Simulation summary

B12PbSn (space group No. 123) was studied in PET-MAD-S 1.6 (machine-learned potential) (remark: without LO-TO splitting), where its highest phonon wavenumber at q = 0 (without LO–TO splitting) equals 1274 cm-1.

Within SevenNet-0 (machine-learned potential), ScCuFe2S4 (space group P4/mmm) (remark: without LO-TO splitting) is found to have a highest phonon wavenumber at q = 0 (without LO–TO splitting) of 377 cm-1.

Within MACE-MPA-0 (machine-learned potential), RbCaBr2I (space group No. 51) (with the lattice vectors of CsCaBr2I) (remark: without LO-TO splitting) is found to have a highest phonon wavenumber at q = 0 (without LO–TO splitting) of 183 cm-1.

Within SevenNet-l3i5 (machine-learned potential), Zr2Ni2GeSi3 (space group No. 6) (remark: doubtful: it relaxed to a cell whose proportions differ from the given one's by over 8%; without LO-TO splitting) is found to have a highest phonon wavenumber at q = 0 (without LO–TO splitting) of 390 cm-1.

CaZnSn2 (space group No. 123) was studied in PET-OMat-S (machine-learned potential) (remark: without LO-TO splitting), where its highest phonon wavenumber at q = 0 (without LO–TO splitting) equals 204 cm-1.

Within DFT (PBEsol), InGaN2 (space group No. 115) (biaxially strained by -2% in the (001) plane) (remark: without LO-TO splitting) is found to have a highest phonon wavenumber at q = 0 (without LO–TO splitting) of 635 cm-1.

Within DFT (PBEsol), Mg2AgCd (space group No. 225) (under an applied pressure of 8 GPa) (remark: without LO-TO splitting) is found to have a highest phonon wavenumber at q = 0 (without LO–TO splitting) of 268 cm-1.

LaRu2Ge2 (space group I4/mmm) (-1% biaxial strain in the (110) plane) was studied in DFT (PBEsol) (remark: without LO-TO splitting), where its highest phonon wavenumber at q = 0 (without LO–TO splitting) equals 295 cm-1.